Computed values

According to DFT (PBEsol), CdZnAsI [R3m] (-2% biaxial strain in the (0001) plane) has a lattice parameter a of 4.341 angstrom, a c-axis lattice parameter of 21.69 angstrom, a theoretical density of 5.342 g cm⁻³, an average nearest-neighbour interatomic distance of 2.505 angstrom, a minimum first-shell coordination distance d<sub>min</sub> of I of 2.834 angstrom and a first-shell I bond distance (max.) of 2.834 angstrom.
According to DFT (PBEsol), AuCl<sub>6</sub>Cs<sub>2</sub>P [P4/mmm] has an elastic constant C<sub>44</sub> of 9.24 GPa, a Hill-averaged Poisson ratio of 0.299, a longitudinal wave speed c<sub>L</sub> in a polycrystal of 3.383 km/s, a transverse sound velocity v<sub>t</sub> of the polycrystalline aggregate of 1.810 km/s and a Θ<sub>D</sub> (elastic) of 201.9 K.
At the DFT (PBEsol) level, Ga<sub>2</sub>NP [P3m1] (uniaxial strain ∥ [0001]: -1.2%) shows a lowest zone-center optical phonon frequency (negative if imaginary) of 86.71 cm⁻¹.
According to TPSS, ordered Cd<sub>0.5</sub>Hg<sub>0.5</sub>Te [P3m1] ((0001) biaxial strain, ε = -2%) has a total energy per atom referenced to zero strain of 6.052 meV per atom and an average in-plane stress (σ<sub>xx</sub> + σ<sub>yy</sub>)/2 (tensile > 0) of -1.351 GPa.
At the PBEsol+D3(BJ) level, AlGaN<sub>3</sub>P<sub>3</sub>Sb<sub>4</sub> [P3m1] shows an electronic density of states near the Fermi level (within about 0.4 eV) of 0.236 states/eV per atom.
According to DFT (PBEsol), a free-standing 2D crystal of tin(II) oxide (uniaxial strain ε<sub>yy</sub> = +1.6%, y in-plane and ⊥ shortest lattice vector) has a conduction band minimum below the vacuum level of 2.53 eV.
According to rigid-ion Morse (force field), B4 magnesium monoxide (uniaxial strain ∥ [0001]: +0.8%) has a total energy per atom referenced to zero strain of 0.092 meV per atom and an axial stress under uniaxial loading (tensile positive) of 0.325 GPa.
According to DFT (PBE), CsNaTe [P4/nmm] (on the lattice of CsNaSe) has a static ε<sub>r</sub> of 7.1.
At the MACE-MPA-0 (machine-learned potential) level, alpha-caesium tin bromide shows a compression modulus of 19 GPa.
According to r2SCANh, ordered AlTe<sub>0.5</sub>Se<sub>0.5</sub> [R3m] has a calculated band gap of 1.73 eV.
According to PET-OMat-S (machine-learned potential), Ag<sub>2</sub>AuBi [F-43m] (remark: without LO-TO splitting) has a top zone-centre optical mode of 85 cm⁻¹.
According to GFN1-xTB (tight binding), CaIrO3-type gallium sesquioxide has a relative energy vs. the R-3c polymorph of 236.1 meV per atom.
At the DFT (r2SCAN) level, cubic ReO3 [Pm-3m] (remark: without LO-TO splitting) shows a top zone-centre optical mode of 689 cm⁻¹.
At the PBE0 level, Ga<sub>3</sub>InSSe<sub>3</sub> [P3m1] (uniaxial strain ∥ [0001]: +1.5%) shows a calculated minimum direct band gap of 2.457 eV.
At the vdW-DF-C09 level, MoSi2-type CuHf<sub>2</sub> shows a calculated band gap of 0.00 eV.
According to DFT (PBE), S<sub>5</sub>SeSn<sub>2</sub>Ti [P3m1] has a harmonic average of the effective mass of holes over crystal directions of 0.577 m₀.